DFT results

Within r2SCAN+rVV10, the etch step (*O)2SiF2 + HF(g) + H2O(g) → (*O)SiF3 + *OH + H2O(g) (HF breaking the Si-O back bond, with H2O as the proton's relay; once the site has reacted with 1 HF) on α-cristobalite SiO2(101) with 4.9 NH2 per nm² (1.63 nm² cell) (remark: not checked against measurements; a better way to the gas may need less; the surface is metastable, as it has a lower form) is found to have a desorption energy of the gaseous product of 0.69 eV.